Calculated properties

[Cu(NH3)2(OH)(H2O)2]⁺ in aqueous solution, square pyramidal, doublet | ωB97M-V/SMD//B3LYP-D4 with no outer waters | lowest Wiberg bond order from Cu to ammonia: 0.22 | highest Wiberg bond order from Cu to ammonia: 0.25 | Wiberg index for the copper–hydroxide bond: 0.32 | lowest Cu–O(H2O) WBI: 0.05 | largest Cu–O(water) Wiberg bond index: 0.13
aminated monoclinic HfO2(001) with 3.8 × 10¹⁴ cm⁻² bridging NH2 and 3.8 × 10¹⁴ cm⁻² bridging OH, Si atom (in C3H9Si; bonded to 3 C, and to N of the surface) of reacted SiMe3Cl (split into C3H9Si (on N) and Cl (on Hf)), adsorbate coverage of 0.95 per nm² | r2SCAN+rVV10 (remark: the surface is metastable, as it has a lower form; other products may be lower) | bond length d(Si-C): 1.86 Å | Si(adsorbate)-N(surface) bond distance: 1.80 Å | height above the topmost non-hydrogen atom of the adsorbate-free surface: 2.1 Å
monoclinic (P21/c) HfO2 with Si on 12.5% of the cation sites, with the dopants filling adjacent cation planes in turn, normal to the polar phase's a axis, stress-free, Hf28Si4O64 cell | HSE06 on r2SCAN+rVV10 geometries (remark: not checked against measurements) | E − E_Pca2_1: -47.6 meV per formula unit
wurtzite GaN (space group P63mc), As on N's site, charge +1, 1 unpaired electron, no free-carrier scattering, averaged over directions | PBEsol (partly with r2SCAN force constants) + T-matrix and Boltzmann transport (remark: the same calculation in r2SCAN missed its lab check on dopants that give free carriers; the defect's scattering is probably a little low; leaves out scattering by the defect's spin or reorientation; rough, as its electronic state depends on the k-points; sensitive to a small gap between the defect's levels) | threshold defect concentration (10% decrease in lattice thermal conductivity κ_lat, 300 K): 4e+18 cm⁻³ | threshold defect concentration (50% decrease in lattice thermal conductivity κ_lat, 300 K): 5.7e+19 cm⁻³
gaseous ZrH2Cl⁻, triplet, anion of: chlorodihydridozirconium | ωB97M-V//ωB97X-D3(BJ) (remark: the singlet is spin-contaminated, so the true gap may differ much; a ground state's spin is unsure) | electronic energy of the singlet state with respect to the triplet state: 0.11 eV
gas-phase reaction TaCl5(NMe3) → TaCl5 + NMe3 | ωB97M-V//PBE0-D3(BJ) (remark: not checked against measurements) | reaction enthalpy for bond cleavage at 298 K: 102.8 kJ/mol | Δ_rG (298 K, 1 bar): 53 kJ/mol | Δ_rG (500 K, 1 bar): 19 kJ/mol | Δ_rG (700 K, 1 bar): -14 kJ/mol
amorphous Ta2O5 with 4.7 OH/nm², ethanol adsorbed, 1.27 nm² of surface per supercell | HSE06-D3(BJ)//r2SCAN+rVV10 (remark: not checked against measurements; one patch of a glass that a learned potential made; the slab has a lower form) | adsorption energy of the intact molecule, negative when bound: -1.15 eV
gas-phase ion-pair formation e⁻ + GeCl3(Me-amd) → GeCl2(Me-amd)⁺ + Cl⁻ + e⁻, Me-amd: N,N'-dimethylacetamidinato | PBE0-D3(BJ)//ωB97X-D3(BJ) (remark: not checked against measurements) | thermochemical threshold at 0 K: 6.04 eV
sinoite (N2OSi2), hydrogen–aluminum complex (H_{i}–Al_{Si}), charge +1, spin 1/2, about C1 symmetry, nucleus: N with 3 Si at 1.72 to 1.76 Å, 2.76 Å from the atom with the most spin | hybrid DFT (HSE06) | p-orbital spin population in the atom's PAW sphere: 0.037 electrons
elementary step Rh(CO)2* → Rh(CO)* + CO* on RhAl(110) with mixed Al/Rh termination | rev-vdW-DF2 | Rh-C bond length in the transition state (breaking bond): 2.63 Å | ν_imag of the transition state (magnitude, slab frozen): 139 cm-1 | net QTAIM charge on the adsorbate in the transition state: -1.17 e | ΔE_ZPE‡ for the forward reaction: -0.03 eV
gas-phase dissociation P(OEt)2⁺ → P(OEt) + OEt⁺ (rearranged) | ωB97M-V//ωB97X-D3(BJ) (remark: not checked against measurements) | ΔE of dissociation at 0 K: 3.74 eV
Ru (space group P63/mmc), free-standing 0.64 nm thick (0001) film, 3 atomic layers, with 7.9 Cl atoms/nm² adsorbed in an ordered layer on the top face, 300 K, current along [1-100] | PBEsol on rescaled r2SCAN geometries (remark: not checked against measurements; the adsorbed atoms are so close that they probably repel and overlap) | ballistic conductance per unit width: 12.2 G₀/nm | ballistic conductance per unit area: 1.49 ×10¹⁵ S/m² | per-area ballistic conductance ratio (G/A)/(G/A)_bulk: 1.05 | conductivity ratio σ/σ_bulk assuming equal, constant relaxation times: 0.886 | ballistic conductance relative to the clean film along the same crystal direction: 0.916
Rh (space group Fm-3m), Al_Rh + C_i defect complex, 108-site supercell, pair separation 2.17 Å, 4 common host neighbors, C coordinated by 5 Rh | DFT (r2SCAN) (remark: not checked against measurements) | binding energy E_b (positive values indicate an attractive interaction): -0.324 eV
Pt(001)/P4mm-PbTiO3(001)/Pt(001) junction in short circuit, 25 cation planes thick, ending in TiO2, fcc Pt strained to fit the film, abrupt single-domain model | TASK on r2SCAN+rVV10 geometries (remark: the same calculation in HSE06 missed its lab check) | electron barrier height for polarization directed away from the interface: 1.12 eV | E_C − E_F at the interface that the polarisation points towards: 0.61 eV | p-type SBH (polarization away from the interface): 1.42 eV | p-type Schottky barrier with polarisation pointing towards the interface: 1.94 eV
gas-phase reaction ReCl6 → ReCl5 + Cl | CCSD(T)//PBE0-D3(BJ) (remark: spin-orbit coupling is treated only roughly; the program warned about an electronic state) | reaction enthalpy for bond cleavage at 298 K: 108.5 kJ/mol
gaseous RhI2⁺, triplet, rearranged, cation of: rhodium diiodide | ωB97X-D3(BJ) | Hirshfeld atomic charge of Rh: 0.47 e | Hirshfeld charge on each I atom: 0.27 e | integrated spin density on the Rh atom (Hirshfeld partitioning): 1.72 | per-atom I Hirshfeld spin population: 0.14
Ge-I, vacancy (VGe), spin-polarized, total moment 0 μB at charge state 0 and 1 μB at charge state -1 | DD-r2SCAN (remark: the spin is unsure; depends on the cell's size; such values missed their lab check) | E(q = 0, R_eq of q = -1) − E(q = 0, R_eq of q = 0): 0.02 eV | Huang–Rhys S of the final charge state 0 after a vertical transition at the geometry of charge state -1: 5.2 | effective mode energy in charge state 0, one-dimensional 0/-1 configuration coordinate: 4 meV | E(q = -1, R_eq of q = 0) − E(q = -1, R_eq of q = -1): 0.03 eV | Huang–Rhys S of the final charge state -1 after a vertical transition at the geometry of charge state 0: 3.4 | effective mode energy in charge state -1, one-dimensional 0/-1 configuration coordinate: 9 meV
amorphous In-Ga-Zn oxide (In:Ga:Zn = 1:1:4), O atom (neighbours Ga at 1.86 Å (which has 4 O), Zn at 2.07 Å (4 O), Zn at 2.09 Å (4 O), In at 2.19 Å (5 O); 2.15 Å from the defect) at an O vacancy (charge 0; the missing O was bonded to 1 In, 1 Ga and 1 Zn; nearest metals In at 1.9 Å, Zn at 2.0 Å, Ga at 2.0 Å, Zn at 3.2 Å and Zn at 3.3 Å) | DFT (r2SCAN) (remark: not checked against measurements; a learned potential made the glass; it may ionize in a larger cell; with the core hole its sign may differ) | O 1s BE shift (initial state only) vs. mean O BE of the defect-free film: 0.73 eV | change in the atom's initial-state O 1s binding energy on introducing the defect: 0.70 eV
Ni(iPr-amd) adsorbed on Si-terminated NiSi2(111), iPr-amd: N,N'-diisopropylacetamidinate | RPBE//rev-vdW-DF2 (remark: the same calculation in rev-vdW-DF2 missed its lab check) | E_f (vs. Ni(s), CH4(g), NH3(g), H2(g)): 7.55 eV
substrate-free ZrO2 film 6 cation layers thick, cut parallel to the (010) plane of the antipolar Pbca crystal, 2 oxygen per 51 Å² of each face exchanged for 2 fluorine apiece, indices for lattice parameters 10.1, 5.3 and 5.1 Å | r2SCAN+rVV10 (remark: not checked against measurements) | mean cation–F bond length for 2-coordinate F at the surface: 2.15 Å | avg. Bader charge of surface F (CN = 2): -0.75 e | mean cation–O bond length for 2-coordinate O at the surface: 1.96 Å | avg. Bader charge of surface O (CN = 2): -1.22 e | mean cation–O bond length for 3-coordinate O at the surface: 2.12 Å | avg. Bader charge of surface O (CN = 3): -1.34 e
a-GaZnO (Ga:Zn = 5:1), O atom (bonded to 3 Ga at 1.83 to 1.91 Å), quenched structure 2, no defects | DFT (r2SCAN) (remark: such values missed their lab check; a learned potential made the glass) | ¹⁷O quadrupole coupling constant (C_Q): 5.78 MHz | electric field gradient asymmetry parameter: 0.08
single gas-phase pair of neutral Si and Re atoms, lowest electronic state found, unrestricted calculation | scalar-relativistic LDA (remark: unlike r2SCAN's) | number of spin-up minus spin-down electrons with the atoms 1.3 Å apart: 1
H_i defect in amorphous In-Zn oxide, cation ratio In:Zn = 2:1 | DD-PBE0 (remark: a learned potential made the glass; not checked against measurements) | SD over samples of ε(+1/-1) (most stable site for each charge, hydride only at q = -1): 0.08 eV
bare W(110), reaction HfCpCl3 → Hf(C5H5)Cl2* + Cl* (HfCpCl3 = trichloro(cyclopentadienyl)hafnium) at a full inhibitor layer of acetic acid (bound by AcOH → C2H3O2* + ½ H2; 7.4 per nm²), less one molecule per cell,, 1.48 nm² cell | optB88-vdW//r2SCAN+rVV10 (remark: not checked against measurements; its electronic state is in doubt; the inhibitors move aside, over an unknown barrier) | E_TS relative to the separated reactants: 1.97 eV | activation barrier from the adsorbed state: 2.51 eV
B6La3Ru8 (space group Fmmm), crystal structure from r²SCAN, cell edges a, b, c in order of increasing length | r2SCAN + spin-orbit coupling | G/A (ballistic) across (111): 0.524 ×10¹⁵ S/m²
the reaction Ir(CF3C(O)CC(CF3)O)(CO)2* → Ir(CO)2* + CF3C(O)CC(CF3)O* on Ir(211) | r2SCAN+rVV10//rev-vdW-DF2 (remark: this method puts whole depositions too far uphill) | reaction energy with each species adsorbed separately: -0.91 eV
amorphous indium gallium zinc oxide with an atomic ratio of In:Ga:Zn = 1:2:1, O atom (bonded to 1 In, 1 Ga and 2 Zn; to 1 Ga and 2 Zn without the defect; 3.64 Å from the defect) at interstitial H (charge +1; as a hydroxyl; nearest metals Zn at 2.4 Å, In at 2.6 Å, In at 2.6 Å, Ga at 2.9 Å and Ga at 3.0 Å) | DFT (r2SCAN) (remark: not checked against measurements; a learned potential made the glass; without the cell's charged background, about 0.2 eV higher per unit of positive charge; with the core hole its sign may differ) | O 1s BE shift (initial state only) vs. mean O BE of the defect-free film: -0.10 eV | change in the atom's initial-state O 1s binding energy on introducing the defect: 0.26 eV
the reaction CoCl2* + Zn* → CoCl* + ZnCl* on Co(0001) | rev-vdW-DF2 (remark: this method missed its lab check; the saddle is only one stage's, and another may be higher; DFT didn't follow the whole path; the saddle is mainly another motion than the bond's breaking) | E_TS − E_IS, with the reactants adsorbed separately as the initial state: 0.41 eV
amorphous SiO2 with 4.1 OH/nm², MoOF4 adsorbed on a full inhibitor layer of (dimethylamino)trimethylsilane (bound by SiMe3(NMe2) + H* → SiC3H9* + C2H7N; 2.8 per nm²), 1.45 nm² of surface per supercell | r2SCAN+rVV10 (remark: one patch of a glass that a learned potential made; the slab has a lower form) | shortest distance from the molecule's Mo to an inhibitor's C: 3.11 Å | height of the precursor's Mo relative to the undisturbed layer's topmost non-H atom: 0.6 Å | net charge of the adsorbed molecule by Bader charge analysis: -0.06 e
coincidence interface of Al3Sc(111) with N-terminated wurtzite AlN(000-1), lattices matched 4:13 by surface cells, in-plane rotation 13.9°, AlN lattice strained to fit by 3.2% and 3.2% | r2SCAN+rVV10 (remark: the same calculation in r2SCAN missed its lab check; an idealized interface; a lower structure may exist) | work of separation along the original interface plane, each face keeping its interfacial atoms: 3.87 J m-2
diamond cubic Si (space group Fd-3m), chlorine hopping between interstitial positions, path: the lowest for long-range travel, charge +1 | hybrid DFT (HSE06) (remark: the same calculation in r2SCAN missed its lab check) | minimum eigenvalue of ΔP_ij = P_ij(saddle) − ⟨P_ij(ground state)⟩, averaged over orientations, P being the elastic dipole tensor (positive for expansion): -3.4 eV | second-largest eigenvalue of the migration dipole tensor P_sad − ⟨P_gs⟩, ground state averaged over its orientations, positive sign for dilation: -0.3 eV | largest eigenvalue of ΔP_ij = P_ij(saddle) − ⟨P_ij(ground state)⟩ averaged over orientations (positive for lattice expansion): 8.7 eV
tetragonal (P42/nmc) ZrO2 with Ge on 6.25% of the cation sites, clamped to the polar phase's (111) plane at +2% biaxial strain, in its own lowest orientation, one quasi-random Zr30Ge2O64 cell | DFT-PBEsol (remark: not checked against measurements; the tetragonal cell is distorted, and is tetragonal only on average) | orientationally averaged ε_∞: 5.44